Ir(acac)(CO)₂(ads) → Ir(acac)(CO)(ads) + CO(ads) on Ir(211) at a precoverage of 2.2 B nm⁻² (1.82 nm² cell, acac: acetylacetonate) was studied in harmonic transition-state theory on rev-vdW-DF2 (remark: this method missed its lab check on clean surfaces' barriers; may be too fast, as any rise to the separated fragments isn't counted), where its log10 of the forward rate constant in s⁻¹ at 200 °C equals 10.7, its log10 of the forward rate constant in s⁻¹ at 300 °C equals 11.1, its log10 of the forward rate constant in s⁻¹ at 400 °C equals 11.3 and its reactive sticking coefficient at 300 °C (log10) equals 0.0.
Within harmonic transition-state theory on optB88-vdW//rev-vdW-DF2, the NH₃* → NH₂* + H* step on an Ru(0001) slab with 3.1 Me-amd per nm² already adsorbed (1.59 nm² cell, Me-amd: N,N'-dimethylacetamidinate) (remark: the same calculation in rev-vdW-DF2 missed its lab check on clean surfaces' barriers) is found to have a log10 of the forward rate constant in s⁻¹ at 200 °C of 2.7, a log10 of the forward rate constant in s⁻¹ at 300 °C of 4.6, a log10 of the forward rate constant in s⁻¹ at 400 °C of 5.9, a log10 of the reverse rate constant in s⁻¹ at 300 °C, per site at unit coverages of -0.7 and a log10(reaction probability per collision from the gas) at 300 °C, site blocking by the layer ignored of -8.0.
Within harmonic transition-state theory on rev-vdW-DF2, the elementary step Rh(acac)3* + O* → Rh(acac)2* + CH₃C(O)₂CHC(CH₃)O* (acac = acetylacetonate) on Rh(211) (acac: acetylacetonate) (remark: this method missed its lab check on barriers; only an estimate, as no saddle converged) is found to have a log10 of the forward rate constant in s⁻¹ at 200 °C, per site at unit coverages of -10.9, a log10 of the forward rate constant in s⁻¹ at 300 °C, per site at unit coverages of -6.6, a log10 of the forward rate constant in s⁻¹ at 400 °C, per site at unit coverages of -3.6 and a log10 of the reverse rate constant in s⁻¹ at 300 °C, per site at unit coverages of -19.9.